crystal  system  theory  remark  Bader charge of Al (ground state) [e]  Bader charge of Al (with the core hole, counting its charge) [e]
bare α-Al2O3 (0001) substrate  surface Al atom (bonded to 3 O, and to Br of the adsorbate; 0.4 Å above the adsorbate-free surface's top heavy atom; one of 3 alike) beside reacted SiBr4 (split into Br3Si (on Al and O) and Br (on Al)), coverage 0.73 per nm²  r2SCAN on r2SCAN+rVV10 geometries  other products may be lower  2.45  2.80